Simulation summary

transition state of the gas-phase ligand exchange Ir(acac)(cod) + TiCl4 → Ir(cod)Cl + Ti(acac)Cl3, singlet path, step 1 of 2; acac: acetylacetonate, cod: 1,5-cyclooctadiene; ωB97X-D3(BJ); imag. freq. (abs. value) 19 1/cm; overall charge on the first reactant's atoms by Hirshfeld (stockholder) partitioning 0.20 e
transition state on the gas-phase abstraction pathway from Ga(C2H5)3 + Cl to Ga(CH3CH)(C2H5)2 + HCl, doublet path; ωB97X-D3(BJ); imag. freq. (abs. value) 178 1/cm; internuclear distance R(Ga–Cl) of the additional bond between the two reactant fragments 2.83 Å; Mayer bond order of the extra gallium–chlorine bond connecting the two reactant fragments 0.23; overall charge on the first reactant's atoms by Hirshfeld (stockholder) partitioning 0.13 e; net spin population on the first reactant fragment 0.85